At the r2SCAN meta-GGA level, Ra3Al2Sn2 in Immm shows a theoretical density of 5.96 g/cm^3, a formation energy with respect to competing phases of -15 meV atom⁻¹, an E_coh of 3.10 eV/atom and a DOS at the Fermi level of 0.32 per eV per atom.